[PBEsol] monoclinic In3Ga3PAs5 in Cm, substitutional aluminum on the gallium site (site 2 of 3), sublattice concentration 1/9: substitution energy = -0.27 eV
[HSE06] monoclinic Sr2Bi3 in C2/m, substitutional tin on the bismuth site (9-fold site), sublattice concentration 1/15 (remark: doubtful: it includes the strain energy of another functional's geometry): substitution energy = 0.49 eV
[PET-OMat-S+D3(BJ) (machine-learned potential)] orthorhombic Sr5Sn3 in Fmmm, substitutional antimony on the tin site (8-fold site), sublattice concentration 1/12: substitution energy = -0.82 eV
[HSE06] monoclinic ordered AgGaSe0.5Te1.5 in C2, substitutional phosphorus on the tellurium site (site 2 of 2), sublattice concentration 1/12 (remark: doubtful: it includes the strain energy of another functional's geometry): substitution energy = 1.44 eV
[vdW-DF-cx] tetragonal BSi2P in I-42d, substitutional arsenic on the phosphorus site, sublattice concentration 1/16 (remark: doubtful: it includes the strain energy of another functional's geometry): substitution energy = 0.58 eV
[LDA] monoclinic Pb5Sn2Se7 in C2/m, substitutional iodine on the selenium site (site 4 of 4), sublattice concentration 1/14 (remark: doubtful): substitution energy = 0.18 eV
[SG4] tetragonal ScPt2Ag in I4/mmm, substitutional copper on the silver site, sublattice concentration 1/8: substitution energy = -0.19 eV
[PBEsol] orthorhombic Ba2AuIn4Ge3 in C222, substitutional bismuth on the germanium site (4-fold site), sublattice concentration 1/9: substitution energy = 0.12 eV
[optB88-vdW] cubic La3Se4 in I-43d, substitutional barium on the lanthanum site, sublattice concentration 1/12 (remark: doubtful: it includes the strain energy of another functional's geometry): substitution energy = -0.28 eV
[HSE06] rhombohedral Ta14AuS2 in R-3, substitutional tellurium on the sulfur site, sublattice concentration 1/4: substitution energy = 3.28 eV
[PBEsol] Ti3InAl2 in P4/mmm, Mo substituting for Ti (next to 8 Al and 4 Ti), 1 in 12: substitution energy = 0.47 eV
[r2SCAN+rVV10] NbMo2Se4Te2, substitutional tungsten on the molybdenum site (next to 6 Se) in a sheet, sublattice concentration 1/6 (remark: doubtful: the cells may differ in a second way, such as a distortion that only some of them made, so their differences needn't come from the stated change): substitution energy = 0.37 eV
[HSE06] rhombohedral K3Au3As2 in R-3m, substitutional magnesium on the gold site, sublattice concentration 1/12 (remark: doubtful: it includes the strain energy of another functional's geometry): substitution energy = 0.44 eV
[r2SCAN] monoclinic Zr6N5 in C2/m, substitutional fluorine on the nitrogen site (site 1 of 3), sublattice concentration 1/15: substitution energy = 0.56 eV
[HSE06] tetragonal ScHfSb in P4/nmm, substitutional magnesium on the scandium site, sublattice concentration 1/8: substitution energy = 0.92 eV
[HSE06] tetragonal TiSnTe4 in I-4, substitutional indium on the tin site, sublattice concentration 1/5: substitution energy = 0.24 eV
[r2SCAN+SOC] CaSc2Pt3 in P4/mmm, Cd substituting for Ca, 1 in 4 (remark: doubtful: it includes the strain energy of another functional's geometry): substitution energy = 0.96 eV
[r2SCAN] orthorhombic Ta5Si3 (pentatantalum trisilicide) in Fmmm, substitutional indium on the tantalum site (11-fold site), sublattice concentration 1/20: substitution energy = 3.06 eV
[PBEsol] kyanite (Al2SiO5), substitutional platinum on the aluminum site (site 4 of 4), sublattice concentration 1/8: substitution energy = 8.50 eV
[vdW-DF3-opt2] Nb2GaC in R-3m, Cd substituting for Ga, 1 in 7: substitution energy = 0.64 eV
[optB86b-vdW] BaLa2O4 in Fd-3m, Rb substituting for Ba, 1 in 4 (remark: doubtful: it includes the strain energy of another functional's geometry): substitution energy = 4.40 eV
[HSE06] Mg3HgS4 in Pmn21, Bi substituting for Mg (site 2 of 2), 1 in 12 (remark: doubtful: it includes the strain energy of another functional's geometry): substitution energy = 4.19 eV
[r2SCAN+SOC] Hf4SiN2 in Cmcm, In substituting for Si, 1 in 4 (remark: doubtful: it includes the strain energy of another functional's geometry): substitution energy = 1.96 eV
[r2SCAN] trigonal ordered Cs0.5Rb0.5Cd0.5Hg0.5Sb in P3m1, substitutional zinc on the mercury site, sublattice concentration 1/4: substitution energy = 0.02 eV
[HSE06] orthorhombic NbIr in Pmma, substitutional hafnium on the niobium site (site 1 of 2), sublattice concentration 1/12: substitution energy = -0.31 eV
[MACE-MPA-0 (machine-learned potential)] tetragonal Mg3TiRh4 in P4/mmm, substitutional copper on the rhodium site, sublattice concentration 1/16: substitution energy = 1.00 eV
[PET-OMat-S (machine-learned potential)] monoclinic Sc3NiZn2 in C2/m, substitutional iron on the nickel site, sublattice concentration 1/4: substitution energy = 0.74 eV
[r2SCAN] carlfriesite (CaTe3O8), substitutional phosphorus on the oxygen site (site 2 of 4), sublattice concentration 1/16: substitution energy = 4.20 eV
[r2SCAN+rVV10] monoclinic TeS2 (tellurium disulfide) in C2, substitutional bismuth on the sulfur site, sublattice concentration 1/16 (remark: doubtful: it includes the strain energy of another functional's geometry): substitution energy = 0.38 eV
[LDA] trigonal CaAuAs in P31m, substitutional germanium on the arsenic site (next to 3 Au and 6 Ca), sublattice concentration 1/9 (remark: doubtful: it includes the strain energy of another functional's geometry): substitution energy = 0.69 eV
[PBEsol] trigonal Al5BN3As3 in P3m1, substitutional tellurium on the arsenic site (site 3 of 3), sublattice concentration 1/12: substitution energy = 1.03 eV
[r2SCAN-L] tetragonal ordered In0.25Ga0.25Al0.5P in P-4m2, substitutional lead on the aluminum site (site 3 of 3), sublattice concentration 1/8 (remark: doubtful: it includes the strain energy of another functional's geometry): substitution energy = 2.63 eV